First-principles data

At the GGA-PBEsol level, cubic perovskite potassium germanium iodide shows an enthalpy of formation of -0.94 eV atom⁻¹.
At the GGA-PBEsol level, MnCoPt6 (space group Pmm2) shows an enthalpy of formation of -0.11 eV atom⁻¹.
At the SevenNet-0 (machine-learned potential) level, MgCdHF3 (space group Cmcm) shows an enthalpy of formation of -2.01 eV atom⁻¹.
At the GGA-PBE level, Cd2MgSeTe2 (space group P3m1) shows an enthalpy of formation of -0.66 eV atom⁻¹.